With ωB97X-D3(BJ), we obtain for the gas-phase addition W((CH₃)₃CN)2(N(CH₃)₂)2 + H₂O → W((CH₃)₃CNH)((CH₃)₃CN)(N(CH₃)₂)2(OH) a Hirshfeld charge on the W in the product of 0.69 e.
Calculations on one Kr atom in amorphous Nb2O5 (at one cell's lowest site, centred 2.92 Å from the nearest atom of the undisturbed glass, closest contact Kr to O 3.17 Å) with r2SCAN on r2SCAN+rVV10 geometries (remark: not checked against measurements; a learned potential made the glass; bonds of the glass change) yield a solution energy (from the free gas, negative if bound) of 0.01 eV.
With PBE0-D3(BJ)//ωB97X-D3(BJ), we obtain for gaseous TeCl(NiPr2) (name: chloro(diisopropylamido)tellurium) (remark: not checked against measurements) a vertical ionization energy of 7.91 eV, a vertical electron affinity of 0.22 eV, an adiabatic electron affinity of 1.49 eV and an anion vertical detachment energy of 2.88 eV.
Calculations on one Se atom on free-standing monolayer h-BN with a four-atom hole (one N and its three neighbours) whose 6 rim atoms are replaced by O (where it lands) with RPBE-D3(0) on r2SCAN+rVV10 geometries yield a net spin moment of 2 μB.
With DD-r2SCAN, we obtain for P on the Se site (P_Se) in sphalerite ZnSe (net spin 0 μB at charge +1 and 1 μB at charge 0) (remark: such values missed their lab check) a relaxation energy (charge 0, from the geometry of charge +1) of 2.65 eV.
With rev-vdW-DF2, we obtain for the band of the Si-N stretch of NH bonded to two Si (mixed with the Si-F stretch of F bonded to Si; one mode per cell) on amorphous Si3N4 with 4.3 F and 4.3 NH per nm² (1.2 nm² cell) (remark: not checked against measurements; one small patch, and a learned potential made the glass) an infrared intensity (per cell, field normal to the surface) of 2.0 km/mol.
With HSE, we obtain for Nb on the Ga site (Nb_Ga) in wurtzite GaN (space group P6₃mc) (charge 0, spin 1, about C3v symmetry, nucleus: Ga with 4 N at 1.93 to 1.95 Å, 3.24 Å from the atom with the most spin, mean of 6 alike) (remark: the isotropic part lacks core polarization) an isotropic ⁶⁹Ga hyperfine coupling a of 49.7 MHz and an axial ⁶⁹Ga hyperfine coupling b (A∥ = a + 2b) of 1.76 MHz.
Calculations on the Si₂N dangling-bond center near the Si(001)–Si₃N₄ interface after F addition (4.1 Å into the amorphous Si3N4 from interface 2) with r²SCAN (remark: one site in one model; the site was built around H, so may be tight; a lower structure may be missing; not checked against measurements) yield a binding energy (positive if bound) relative to a free F atom (Fermi level at the VBM of Si) of 1.22 eV, a binding energy (positive if bound) relative to a free F atom (Fermi level at mid-gap of Si) of 0.84 eV and a binding energy (positive if bound) relative to a free F atom (Fermi level at the CBM of Si) of 0.46 eV.